monoclinic Cd3ZnS4 in Pm by DFT (PBEsol) => cell parameter a 7.010 angstrom, lattice parameter b 4.022 angstrom, cell parameter along the c axis 13.41 angstrom, ρ 4.729 g/cc, average nearest-neighbor distance 2.434 angstrom, lattice angle β of the conventional cell 99.68 degrees